Calculated properties

single Au adatom at a triangular-microfacet step edge (B step) on the (111) face of Ir by r²SCAN+rVV10 => distance to the nearest Ir atom (at the step's foot) 2.71 Å, Bader charge (at the step's foot) -0.12 e, magnitude of its Hirshfeld spin moment (at the step's foot) 0.00 μB